cubic CaF2, complex of hydrogen in an interstitial position and an yttrium-on-calcium substitution (H_i–Y_Ca), charge 0, C4v symmetry, local vibrational mode: the 2nd highest of 3, 2-fold degenerate; PBEsol at r2SCAN's lattice; harmonic wavenumber: 964 cm⁻¹
amorphous Ga-Zn mixed oxide with a molar Ga-to-Zn ratio of 2:1, Zn atom (bonded to 3 O and 1 H; to 3 O without the defect; 1.82 Å from the defect) at interstitial H (charge -1; as H on metal; nearest metals Ga at 1.6 Å, Zn at 1.8 Å, Zn at 3.0 Å, Ga at 3.4 Å and Ga at 3.4 Å); HSE06 on r2SCAN geometries (remark: such values missed their lab check; a learned potential made the glass; usually not the lowest form at this charge); ⁶⁷Zn C_Q: 28.0 MHz